Computed values

With r²SCAN, we obtain for NaYSi₄ in I4̄m2 a total magnetic moment per atom of 0.0 Bohr magnetons per atom.
With DD-r²SCANH with spin-orbit coupling, we obtain for Ag2CdSnSeS3 in Cm a calculated bandgap energy of 1.3 eV.
With HSE06 with spin-orbit coupling where it matters, at 300 K, we obtain for Ga2AlN3 in Imm2 an electron density-of-states effective mass (HSE06) of 0.24 mₑ.
Calculations on the (012) surface of Ti4GeSi3 in P21/m with GGA-PBEsol yield a surface energy σ of 1.9 J m⁻².
Calculations on the (112) RuIr₃ surface in I4/mmm with RPBE yield a non-dissociative N₂ adsorption energy with the RPBE functional of -0.30 eV.
Calculations on Mg₂CdSe₃ in Cmc2₁ with an optimally tuned hybrid with spin-orbit coupling yield a calculated bandgap energy of 3.7 eV.
With DD-RSH-CAM with spin-orbit coupling, we obtain for HgCd2SeS2 in Cmc21 a calculated bandgap energy of 1.8 eV.
Calculations on MnFe₃Ni₆ in P2₁/m with r²SCAN yield a V/N of 11 Å3/atom.